amorphous InGaZnO4 (cooled at 270 K/ps), O atom (neighbours Ga at 2.04 Å (which has 5 O), In at 2.08 Å (5 O), Zn at 2.17 Å (5 O), In at 2.21 Å (5 O); 3.84 Å from the defect) at an O vacancy holding one H (charge +1; as H on metal; the missing O was bonded to 2 In and 1 Ga; nearest metals Ga at 1.9 Å, In at 2.3 Å, In at 2.6 Å, Zn at 2.8 Å and In at 3.1 Å); HSE06 on r2SCAN geometries (remark: such values missed their lab check; a learned potential made the glass); C_Q(¹⁷O): -2.31 MHz; η (EFG): 0.76